We ran r2SCAN ΔSCF on r2SCAN+rVV10 geometries on a surface Co atom (bonded to 9 Co, and to 2 C of the adsorbate; 0.3 Å above the adsorbate-free surface's top heavy atom) beside the adsorbed product of the step W(CO)5* → W(CO)4* + CO* (earlier: W(CO)6 dissociates at its bond to CO) on bare Co(0001) slab (adsorption density 1.19 nm⁻²) (remark: its lab check passed, but had no case like this; its calibration, in a metal, may not carry over; the product may have lower forms; about the mean of a spin-split line) and found that its Co 2p3/2 binding energy (referenced to the Fermi level, calibrated to one measured line) is 778.65 eV.